Calculated properties

According to r2SCAN, N3TaZr(100) surface in Pnma (8.6 Å slab) has an electron affinity of 4.64 eV.
According to vdW-DF-cx, a thin (100)-oriented layer of Pb2S3Sn (around 8 Å thick, {110} surface in the parent cubic setting, substitutional Hg on the outermost Pb sites) has an electron affinity of 4.52 eV.
At the HSE06 level, zinc-blende BP(110) surface in F-43m (14.4 Å slab) shows an electron affinity of 4.86 eV.
At the TASK level, MoN3Y(010) surface in P2_1/m (3.6 Å slab) shows an electron affinity of 2.02 eV.
According to r²SCAN+rVV10, an isolated sheet of AlInS3 in Cmc2_1 (3 ML) has an electron affinity of 4.55 eV.
According to HSE12, the (001) surface of FrAlPo2 in C2/c (12.3 Å film) has an electron affinity of 2.67 eV.
At the SOGGA level, Cd3SeTe2(010) surface in Cc (6.7 Å slab) shows an electron affinity of 3.86 eV.
At the LDA level, F2O4Pb2Se(001) surface in C2/c (8.3 Å slab) shows an electron affinity of 3.21 eV.
According to HSE06, ordered In0.2Al0.8P0.2As0.8(010) surface in Cm (4.0 Å slab) has an electron affinity of 3.46 eV.
According to HSE06, orthorhombic LaO3Y(100) surface (6.0 Å slab) has an electron affinity of 1.81 eV.
According to r²SCAN+D3(BJ)-ATM, a neutral S vacancy (site 2 of 3) in a sheet of ZnPS3 (30-atom cell) (remark: doubtful) has an electron affinity of 3.69 eV.
At the TASK level, BaCaPb(101) surface in P4/nmm (13.3 Å slab) shows an electron affinity of 3.21 eV.
At the HSE12 level, Cu2MgSSe3Si(010) surface in Cm (7.9 Å slab) shows an electron affinity of 3.51 eV.
At the HSE06 level, CsSe2TeTl(010) surface in C2/m (5.4 Å slab) shows an electron affinity of 2.33 eV.
According to HSE06, F6LiPdRb(11-20) surface in P312 (7.9 Å slab) has an electron affinity of 7.19 eV.
At the PBEsol level, the (010) surface of Pb6S2SeTe3 in C2/m (13.2 Å film) shows an electron affinity of 3.86 eV.